Computed values

Q: What does DFT-r2SCAN give for ordered AlP<sub>0.75</sub>As<sub>0.25</sub> [#115] (remark: doubtful: it includes the strain energy of another functional's geometry)?
A: The formation energy is -0.72 eV atom⁻¹.